First-principles data

Within r2SCAN+rVV10, NiCoTe$_2$ (P-4m2) is found to have a theoretical energy gap of 0.00 eV.